With r²SCAN+D3(BJ), we obtain for W2VS5Te [P3m1] (on the lattice of W2ZrS5Te) a density of electronic states g(E) within roughly 0.2 eV on either side of the Fermi level of 0.098 states/eV per atom, an electron spin polarization in an energy window around E_F of 60.65 %, an isotropic shear modulus μ (Hill approximation) of 29.89 GPa, a Young's modulus (Voigt–Reuss–Hill average) of 70.66 GPa, an elastic modulus C11 of 161.4 GPa and an elastic modulus C12 of 33.81 GPa.

Calculations on α-titanium [P6₃/mmc] with rSCAN (remark: doubtful: the average over energy may be far from the value at the Fermi level itself, and can even change the other way) yield a density of electronic states g(E) within roughly 0.2 eV on either side of the Fermi level of 0.956 states/eV per atom.

Calculations on Fe3As [P63/mmc] with LDA yield a density of electronic states g(E) within roughly 0.2 eV on either side of the Fermi level of 0.976 states/eV per atom, an electron spin polarization in an energy window around E_F of -16.30 % and a largest on-site spin moment of 2.277 Bohr magnetons.

Calculations on FeB [P-6m2] with r2SCAN yield a density of electronic states g(E) within roughly 0.2 eV on either side of the Fermi level of 0.405 states/eV per atom and a mean carrier speed at the Fermi energy of 3.925 10⁵ m/s.

Calculations on C54 TiGe2 [Fddd] with rVV10+SOC yield a density of electronic states g(E) within roughly 0.2 eV on either side of the Fermi level of 0.391 states/eV per atom.

Calculations on PdNb2Se6 [C2/m] (-1.5% biaxial strain in the (100) plane) with SG4 yield a density of electronic states g(E) within roughly 0.2 eV on either side of the Fermi level of 0.231 states/eV per atom.

With PBEsol, we obtain for CoCu₃ [Pm3̄m] a density of electronic states g(E) within roughly 0.2 eV on either side of the Fermi level of 1.206 states/eV per atom, a mean carrier speed at the Fermi energy of 1.967 10⁵ m/s, an electron spin polarization in an energy window around E_F of -67.81 %, an isotropic shear modulus μ (Hill approximation) of 60.32 GPa, a Young's modulus (Voigt–Reuss–Hill average) of 162.7 GPa and an elastic modulus C11 of 215.4 GPa.

Calculations on SnGeSi₂N₄ [I4̄] with PBEsol yield a density of electronic states g(E) within roughly 0.2 eV on either side of the Fermi level of 0.156 states/eV per atom.